First-principles data

formula & symmetry & functional & result \\
\hline
ScZr2Ag & Cm & DFT (r2SCAN) & electrons per atom (filled shells, Sc 3d) 1.8; band centre from the Fermi level (filled shells, Sc 3d) -1.18 eV; electrons per atom (filled shells, Zr 4d) 3.2; band centre from the Fermi level (filled shells, Zr 4d) -1.19 eV; electrons per atom (filled shells, Ag 4d) 9.7; band centre from the Fermi level (filled shells, Ag 4d) -5.26 eV \\
orthorhombic InLi3As2 & Ibam & DFT (r2SCAN) & volume 20.0 Å³ per atom \\
orthorhombic ZnAuIrMg & Pmmm & DFT (r2SCAN) & reflectance (450 nm) 47 %; reflectance (550 nm) 55 %; reflectance (633 nm) 56 %; reflectance (650 nm) 56 % \\
Li3Ni4O8 & C2/m & r2SCAN+U & effective density of valence states at 300 K 6.2e+19 per cm³; distance to the next valence band of its spin 0.00 eV; distance to the valence top of the other spin 0.00 eV \\
monoclinic WTa3 & P2/m & DFT (r2SCAN) & shear modulus 71.6 GPa; Young's modulus 194 GPa; Poisson ratio 0.36; density 17.3 g/cm³; hydrostatic bulk modulus 227 GPa; universal anisotropy index 0.03 \\
CaBi(BO3)2 & R-3 & DFT (r2SCAN) & electrons per atom (filled shells, Bi 6s) 1.6; band centre from the valence band top (filled shells, Bi 6s) -8.76 eV; electrons per atom (filled shells, Bi 6p) 1.2; band centre from the valence band top (filled shells, Bi 6p) -5.19 eV; electrons per atom (filled shells, B 2p) 1.0; band centre from the valence band top (filled shells, B 2p) -5.07 eV \\
orthorhombic ZnTm2BaO5 & Pnma & DFT (r2SCAN) & mean Bader charge (Ba) 1.54 e; mean Bader charge (Tm) 2.16 e; mean Bader charge (Zn) 1.24 e; mean Bader charge (O) -1.42 e \\
orthorhombic ThMnCsS3 & Cmcm & r2SCAN+rVV10 & plasma frequency 1.28 eV; rms Fermi velocity 2.96 ×10⁵ m/s; resistivity times mean free path 98.8 ×10⁻¹⁶ Ω m²; lowest plasma frequency 0.25 eV; highest plasma frequency 1.98 eV; resistivity times mean free path along best axis 46.7 ×10⁻¹⁶ Ω m² \\
orthorhombic Ga2InSc8 & Immm & DFT (r2SCAN) & mean Bader charge (Sc) 1.01 e; mean Bader charge (In) -2.71 e; mean Bader charge (Ga) -2.69 e \\
rhombohedral Y8SiP3Te4 & R-3m & r2SCAN+rVV10 & mean Bader charge (Y) 1.75 e; mean Bader charge (Si) -2.19 e; mean Bader charge (P) -2.05 e; mean Bader charge (Te) -1.41 e \\
rhombohedral CeLi2RbI6 & R3 & r2SCAN+U & magnetisation 0.029 T \\
trigonal CeCaNaCl6 & P-31c & r2SCAN+U & mean Bader basin volume (Na) 10.2 Å³; mean Bader basin volume (Ca) 13.2 Å³; mean Bader basin volume (Ce) 20.2 Å³; mean Bader basin volume (Cl) 36.1 Å³ \\